DFT results

A C atom (in C4H12N2Si; bonded to 3 H and N; one of 4 alike) of the adsorbed product of the step O-SiH(NMe2)2* + H → O-Si(NMe2)2* + H2 (earlier: SiH(NMe2)3 binds at O-H and loses NMe2 as HNMe2) on (101) surface of α-cristobalite SiO2 with a single-silanol density of 4.9 nm⁻² (0.61 nm⁻² coverage) was studied in PBEsol ΔSCF on r2SCAN+rVV10 geometries (remark: not checked against measurements; the product may have lower forms), where its C 1s core-level shift relative to C bonded to 3 H and N in gas-phase SiH(NMe2)3 equals -0.03 eV.

Within RPBE//r2SCAN+rVV10, the reaction Sn (adatom) + Si (top layer) → Sn (top layer) + Si (adatom) (incorporation of an adatom) on 2×1-reconstructed clean Si(001) surface at +1.5% biaxial in-plane strain (A = 2.44 nm² per surface cell) (remark: not checked against measurements) is found to have an incorporation energy (negative if favourable) of 0.21 eV.

A C atom (bonded to 3 H and C; one of 2 alike) of intact adsorbed iPrOH on clean TiN(100) slab (0.86 nm⁻² coverage) was studied in r2SCAN ΔSCF on r2SCAN+rVV10 geometries (remark: not checked against measurements), where its initial-state part of the C 1s shift (relative to C bonded to 3 H and C in gaseous iPrOH, after adding the adsorbate-free surface's work function) equals 0.54 eV.

the reaction B2* → 2 B* on Ru(0001) was studied in RPBE//rev-vdW-DF2, where its forward activation barrier from the adsorbed reactant equals 0.70 eV.